HSE06 predicts that Nb2Fe3Mo (space group R-3m) has a lowest optical-branch frequency at the BZ center (negative for an imaginary mode) of 73.15 cm^-1.

PET-OMat-S (machine-learned potential) predicts that Pd$_3$Pt$_3$Si$_8$ (space group P2/m) has a lowest optical-branch frequency at the BZ center (negative for an imaginary mode) of 11.12 cm^-1.

r2SCAN+D3(BJ) predicts that C4H6N2Te2Ge (space group Pmmn) (at 3 GPa) has a lowest optical-branch frequency at the BZ center (negative for an imaginary mode) of 30.06 cm^-1.

LDA+SOC gives CsKCa$_2$Bi$_2$ (space group P4mm) a lowest optical-branch frequency at the BZ center (negative for an imaginary mode) of 43.66 cm^-1.

SOGGA gives La$_3$RuSi (space group Pm$\bar{3}$m) a lowest optical-branch frequency at the BZ center (negative for an imaginary mode) of -33.25 cm^-1.

SevenNet-0 (machine-learned potential) gives Sc$_4$AsSe$_3$ (space group I4/mmm) a lowest optical-branch frequency at the BZ center (negative for an imaginary mode) of 63.16 cm^-1.

PET-OMat-S (machine-learned potential) gives PtFe$_2$CoNi (space group P4mm) a lowest optical-branch frequency at the BZ center (negative for an imaginary mode) of 56.00 cm^-1.

SevenNet-l3i5 (machine-learned potential) predicts that LaSnAgN (space group Cmcm) has a lowest optical-branch frequency at the BZ center (negative for an imaginary mode) of -310.8 cm^-1.

r2SCAN gives KGaGeO$_4$ (space group I$\bar{4}$) a lowest optical-branch frequency at the BZ center (negative for an imaginary mode) of 119.2 cm^-1.

SevenNet-0 (machine-learned potential) predicts that Ir3Pt4 (space group Imm2) has a lowest optical-branch frequency at the BZ center (negative for an imaginary mode) of 36.51 cm^-1.

PBEsol gives CsTmO$_2$ (space group R$\bar{3}$m) a lowest optical-branch frequency at the BZ center (negative for an imaginary mode) of 48.54 cm^-1.

PET-OMAD-S+D3(BJ) (machine-learned potential) gives C$_{10}$H$_{18}$Br$_2$N$_4$S$_2$Sn (space group P$\bar{1}$) a lowest optical-branch frequency at the BZ center (negative for an imaginary mode) of 17.04 cm^-1.

r2SCAN+D3(BJ) gives C$_{18}$Br$_6$ (space group Fdd2) (at 3 GPa) a lowest optical-branch frequency at the BZ center (negative for an imaginary mode) of 22.01 cm^-1.

PBEsol gives La4RhLi3 (space group Pmm2) a lowest optical-branch frequency at the BZ center (negative for an imaginary mode) of 23.02 cm^-1.

MACE-MPA-0 (machine-learned potential) predicts that SrOs$_2$O$_6$ (space group P6$_3$/mcm) has a lowest optical-branch frequency at the BZ center (negative for an imaginary mode) of 37.92 cm^-1.

PBEsol gives MnCo$_4$Pd$_4$ (space group I4/mmm) a lowest optical-branch frequency at the BZ center (negative for an imaginary mode) of 101.1 cm^-1.